Simulation summary

SevenNet-l3i5 (machine-learned potential) predicts that NaLiBa2Nb4O12 (I4/mmm) (remark: doubtful: the cell and its end members may not have kept one structure) has a ΔH$_{mix}$ relative to NaBaNb$_{2}$O$_{6}$ (P4/mmm) and LiBaNb$_{2}$O$_{6}$ (P4/mmm) of -0.549 meV/atom.